Calculated properties

TiPt8 [I4/mmm, #139] was studied in EAM (force field), where its lowest Γ-point phonon frequency excluding acoustic modes (imaginary reported as negative) equals 79.02 cm⁻¹.
Within PET-OMat-S (machine-learned potential), MgHg3O4 [Cmmm] is found to have a lowest Γ-point phonon frequency excluding acoustic modes (imaginary reported as negative) of -211.7 cm⁻¹.